Calculated properties

[r2SCAN+rVV10] clean Mo(110), band of the skeletal bend at CH bonded to two C and three Mo (the 3rd highest in wavenumber of 5 such; one mode per cell) at the reacting site after the step Pt(MeCp)Me3 → Pt(MeCp)Me2* + Me*, 1.1 nm² surface cell (remark: not checked against measurements; other bonds also changed, which the equation doesn't show; the product may have lower forms): infrared band strength per cell for out-of-plane polarisation = 0.6 km/mol
[DFT (PBEsol)] hydroxylated α-Al2O3(1-102), with 4.1 terminal OH and 4.1 bridging OH per nm², band of the bend of OH bonded to Al (the lower in wavenumber of 2 such; one mode per cell) at the reacting site after the step O-H* + HfCl4 → O-HfCl3* + HCl, 1.2 nm² cell (remark: not checked against measurements; the product may have lower forms): infrared band strength per cell for out-of-plane polarisation = 1.7 km/mol
[rev-vdW-DF2] otherwise H-covered Si(001)-2×1, band of the rock of GeH3 bonded to Ge (2 modes per cell) at the reacting site after the step Ge2H6(g) → Ge2H5* + H* (at the two atoms of one dimer (bare Si and bare Ge)), 2.4 nm² cell (remark: not checked against measurements; the product may have lower forms): infrared band strength per cell for out-of-plane polarisation = 7.3 km/mol
[DFT (PBEsol)] β-phase Si3N4 (0001) surface with areal densities of 6.0 NH2/nm² and 6.0 NH/nm², band of the symmetric N-H stretch of NH2 bonded to Hf (the lower in wavenumber of 2 such; one mode per cell) at the reacting site before the step N-HfCl(NH2)2* + NH3 → N-Hf(NH2)3* + HCl (earlier: HfCl4 binds at N-H and loses Cl as HCl, then NH3 replaces the grafted group's Cl with NH2, releasing HCl (twice)), 1.5 nm² surface cell (remark: not checked against measurements; rough, from few k-points): infrared intensity per cell, sum of the two in-plane polarizations = 1.3 km/mol
[DFT (PBEsol)] α-cristobalite SiO2(101) with 4.9 single silanols per nm², band of the Si-O stretch of O bonded to Hf and Si (mixed with the C-C stretch of CH3 bonded to C; one mode per cell) at the reacting site after the step O-H* + Hf(NEt2)4 → O-Hf(NEt2)3* + HNEt2, 1.6 nm² cell (remark: not checked against measurements; the product may have lower forms; rough, from few k-points): infrared intensity per cell, sum of the two in-plane polarizations = 100 km/mol
[DFT (PBEsol)] amorphous InGaZnO4 with a surface OH density of 6.9 nm⁻², band of the O-H stretch of OH bonded to Ga and In (one mode per cell) at the reacting site before the step O-H* + O-AlMe2* → (O)2AlMe* + CH4 (earlier: AlMe3 monomer binds at O-H and loses Me as CH4), 1.2 nm² surface cell (remark: not checked against measurements; one small patch, and a learned potential made the glass; rough, from few k-points): infrared intensity per cell, sum of the two in-plane polarizations = 23 km/mol
[DFT (PBEsol)] (-111) facet of monoclinic HfO2 hydroxylated to 2.3 terminal and 2.3 bridging OH sites per nm², band of the Hf-O stretch of OH bonded to two Hf (the lower in wavenumber of 2 such; one mode per cell) at the reacting site after the step O-HfCl3* + H2O → O-HfCl2(OH)* + HCl (earlier: HfCl4 binds at O-H and loses Cl as HCl), 1.3 nm² surface cell (remark: not checked against measurements; the product may have lower forms; less sure, as it couples to atoms that were held): infrared band strength per cell for out-of-plane polarisation = 12 km/mol
[r2SCAN+rVV10] clean Ru(0001), band of the umbrella of CH3 bonded to C (2 modes per cell) at the reacting site before the step ZnEt* → Zn* + Et* (earlier: ZnEt2 dissociates at its bond to Et), 1.0 nm² surface cell (remark: not checked against measurements): infrared band strength per cell for out-of-plane polarisation = 3.7 km/mol
[r2SCAN+rVV10] bare Rh(111), band of the symmetric Rh-N stretch of NH2 bonded to two Rh (2 modes per cell) at the reacting site after the step N2H4 → NH2* + NH2* (N2H4 dissociates at its N-N bond), 1.0 nm² cell (remark: not checked against measurements; the product may have lower forms): infrared band strength per cell for out-of-plane polarisation = 0.7 km/mol
[rev-vdW-DF2] (OH + H)/GaAs(110) at full coverage (one OH atop each surface Ga, one H atop each surface As), band of the O-H stretch of OH bonded to Ga (the higher in wavenumber of 2 such; one mode per cell) at the reacting site after the step O-H* + SiMe3(NMe2) → O-SiMe3* + HNMe2, 1.4 nm² surface cell (remark: not checked against measurements; the product may have lower forms): infrared band strength per cell for out-of-plane polarisation = 8.3 km/mol